DFT results

r2SCAN run on Ca6CSb2O(111) slab (space group Fm-3m) finished: surface energy = 0.87 J/m2